Calculated properties

| Formula | Case | Method | Remark | Result |
|---|---|---|---|---|
| (0001) surface of β-Si3N4 with OH and NH coverages of 6.0 and 6.0 nm⁻² | ordered monolayer of the silanetriol C11H26O3Si (O-H* + R-Si(OH)3 → O-Si(OH)2R* + H2O, R = undecyl), 4 molecules/nm², 2 per cell | optB88-vdW on rev-vdW-DF2 geometries | this kind of calculation missed its lab check; such changes were mostly too negative; the silanes aren't cross-linked | coating-induced vacuum level shift without band bending -1.65 eV |
| bare Si(100) slab with p(2×2) dimer buckling | C atom (in CH3; bonded to 3 H, and to Si of the surface) of reacted Pt(MeCp)Me3 (split into C8H13Pt (on Si) and CH3 (on Si)), θ = 0.85 nm⁻² | r2SCAN ΔSCF on r2SCAN+rVV10 geometries | its lab check passed, but had no case like this; other products may be lower | C 1s core ionization energy (relative to the vacuum level of the surface with no adsorbate, calibrated using one experimental peak) 289.10 eV |